{"formula": "Ba6SnNb4O18", "sg": "R-3m", "case": "at 600 K", "xc": "r²SCAN", "median free path ℓ of the phonons that carry heat [nm]": 14, "median speed of heat-carrying phonons [km/s]": 2.7, "median relaxation time τ of the heat carriers [ps]": 4.3}
{"formula": "FeZr6Cl14", "sg": "Cmce", "case": "at 600 kelvin", "xc": "r2SCAN+rVV10", "median free path ℓ of the phonons that carry heat [nm]": 26, "median speed of heat-carrying phonons [km/s]": 1.9, "median relaxation time τ of the heat carriers [ps]": 12}
{"formula": "Sr4OF6", "sg": "P42/nmc", "case": "at 600 K", "xc": "r²SCAN", "median free path ℓ of the phonons that carry heat [nm]": 16, "median speed of heat-carrying phonons [km/s]": 2.6, "median relaxation time τ of the heat carriers [ps]": 5.2}
{"formula": "CsTlO2", "sg": "R-3m", "case": "at 300 kelvin", "xc": "r²SCAN", "median free path ℓ of the phonons that carry heat [nm]": 7.9, "median speed of heat-carrying phonons [km/s]": 2.0, "median relaxation time τ of the heat carriers [ps]": 4.1}
{"formula": "CuGaTeSe", "sg": "Cc", "case": "at 600 kelvin", "xc": "r2SCAN+rVV10", "median free path ℓ of the phonons that carry heat [nm]": 61, "median speed of heat-carrying phonons [km/s]": 2.2, "median relaxation time τ of the heat carriers [ps]": 26}
{"formula": "lead zirconate", "sg": "P21/c", "case": "at 600 kelvin", "xc": "r²SCAN", "median free path ℓ of the phonons that carry heat [nm]": 12, "median speed of heat-carrying phonons [km/s]": 2.1, "median relaxation time τ of the heat carriers [ps]": 6.2}
{"formula": "Ca2FeN2", "sg": "C2/m", "case": "at 300 kelvin", "xc": "r²SCAN", "median free path ℓ of the phonons that carry heat [nm]": 39, "median speed of heat-carrying phonons [km/s]": 3.5, "median relaxation time τ of the heat carriers [ps]": 10}
{"formula": "KSnSb", "sg": "P63mc", "case": "at 600 kelvin", "xc": "r2SCAN+rVV10", "median free path ℓ of the phonons that carry heat [nm]": 14, "median speed of heat-carrying phonons [km/s]": 1.6, "median relaxation time τ of the heat carriers [ps]": 8.6}